First-principles data

An O vacancy (charge +1; the missing O was bonded to 1 In and 2 Zn; nearest metals Zn at 1.9 Å, In at 2.0 Å, Zn at 2.9 Å, Zn at 3.3 Å and Zn at 3.4 Å) in amorphous oxide of In and Zn in the atomic ratio 1:2 was studied in r²SCAN (remark: not checked against measurements; a learned potential made the glass; it may ionize in a larger cell; this form is never the stable one in HSE06), where its standard deviation of the whole ESR pattern from In, Ga and H hyperfine splittings equals 254.7 mT, its standard deviation of the whole ESR pattern from In, Ga and H hyperfine splittings (without the nucleus that adds most) equals 9.8 mT and its participation ratio of the spin (as a share of a cell of about 160 atoms) equals 0.064.

Within LAK on r2SCAN geometries, an O vacancy (charge +1; the missing O was bonded to 1 Ga and 2 Zn; nearest metals Ga at 1.7 Å, Zn at 2.0 Å, Zn at 2.1 Å, Zn at 3.0 Å and Ga at 3.5 Å) in amorphous In-Ga-Zn-O (In:Ga:Zn = 2:1:3) (remark: not checked against measurements; a learned potential made the glass; this form is never the stable one in HSE06) is found to have a standard deviation of the whole ESR pattern from In, Ga and H hyperfine splittings of 84.0 mT, a standard deviation of the whole ESR pattern from In, Ga and H hyperfine splittings (without the nucleus that adds most) of 10.0 mT and a participation ratio of the spin (as a share of a cell of about 160 atoms) of 0.041.

Within LAK on r2SCAN geometries, an O vacancy (charge +1; the missing O was bonded to 2 In and 1 Ga; nearest metals In at 1.1 Å, In at 2.4 Å, Ga at 2.9 Å, Ga at 3.3 Å and Zn at 3.7 Å) in amorphous InGaZnO4 (cooled at 270 K/ps) (remark: not checked against measurements; a learned potential made the glass; the structure isn't a minimum in HSE06; this form is never the stable one in HSE06) is found to have a standard deviation of the whole ESR pattern from In, Ga and H hyperfine splittings of 328.7 mT, a standard deviation of the whole ESR pattern from In, Ga and H hyperfine splittings (without the nucleus that adds most) of 110.3 mT and a participation ratio of the spin (as a share of a cell of about 170 atoms) of 0.049.

Within r²SCAN, an O vacancy holding two H (charge +1; as one H on metal and a hydroxyl; the missing O was bonded to 2 Ga and 2 Zn; nearest metals Zn at 1.7 Å, Ga at 1.9 Å, Ga at 2.3 Å, Zn at 2.5 Å and Ga at 3.4 Å) in amorphous In-Ga-Zn oxide (In:Ga:Zn = 1:3:2) (remark: not checked against measurements; a learned potential made the glass; it may ionize in a larger cell; this form is never the stable one in HSE06) is found to have a standard deviation of the whole ESR pattern from In, Ga and H hyperfine splittings of 63.1 mT, a standard deviation of the whole ESR pattern from In, Ga and H hyperfine splittings (without the nucleus that adds most) of 38.4 mT and a participation ratio of the spin (as a share of a cell of about 170 atoms) of 0.059.

Interstitial H (charge 0; as H on metal; nearest metals Zn at 1.8 Å, Zn at 1.9 Å, In at 2.0 Å, Zn at 2.4 Å and Ga at 3.2 Å) in amorphous In-Ga-Zn-O (In:Ga:Zn = 2:1:1) was studied in LAK on r2SCAN geometries (remark: not checked against measurements; a learned potential made the glass; this form is never the stable one in HSE06), where its standard deviation of the whole ESR pattern from In, Ga and H hyperfine splittings equals 18.6 mT, its standard deviation of the whole ESR pattern from In, Ga and H hyperfine splittings (without the nucleus that adds most) equals 13.1 mT and its participation ratio of the spin (as a share of a cell of about 170 atoms) equals 0.057.

Interstitial H (charge 0; with a neutral H atom or a hole on O) in amorphous oxide of In and Zn in the atomic ratio 2:1 was studied in LAK on r2SCAN geometries (remark: not checked against measurements; a learned potential made the glass; such forms are almost never the stable ones; most sites ionize in HSE06), where its standard deviation of the whole ESR pattern from In, Ga and H hyperfine splittings (mean over 4 sites) equals 20.4 mT, its standard deviation of the whole ESR pattern from In, Ga and H hyperfine splittings (lowest of 4 sites) equals 17.3 mT, its standard deviation of the whole ESR pattern from In, Ga and H hyperfine splittings (highest of 4 sites) equals 25.9 mT and its scatter (1σ) of the standard deviation of the whole ESR pattern from In, Ga and H hyperfine splittings (over 4 sites) equals 3.8 mT.

An O vacancy holding one H (charge 0; as H on metal; the missing O was bonded to 1 In and 2 Ga; nearest metals In at 2.0 Å, Zn at 2.2 Å, In at 3.1 Å, Ga at 3.2 Å and Ga at 3.2 Å) in amorphous In-Ga-Zn-O (In:Ga:Zn = 2:3:1) was studied in HSE06 on r2SCAN geometries (remark: not checked against measurements; a learned potential made the glass; this form is never the stable one in HSE06), where its standard deviation of the whole ESR pattern from In, Ga and H hyperfine splittings equals 471.1 mT, its standard deviation of the whole ESR pattern from In, Ga and H hyperfine splittings (without the nucleus that adds most) equals 23.2 mT and its participation ratio of the spin (as a share of a cell of about 170 atoms) equals 0.033.

Within LAK on r2SCAN geometries, an O vacancy (charge +1; the missing O was bonded to 2 Ga and 1 Zn; nearest metals Zn at 1.8 Å, Ga at 1.8 Å, Ga at 2.3 Å, Zn at 3.5 Å and In at 3.6 Å) in amorphous In-Ga-Zn-O (In:Ga:Zn = 1:4:1) (remark: not checked against measurements; a learned potential made the glass; this form is never the stable one in HSE06) is found to have a standard deviation of the whole ESR pattern from In, Ga and H hyperfine splittings of 73.1 mT, a standard deviation of the whole ESR pattern from In, Ga and H hyperfine splittings (without the nucleus that adds most) of 6.1 mT and a participation ratio of the spin (as a share of a cell of about 170 atoms) of 0.036.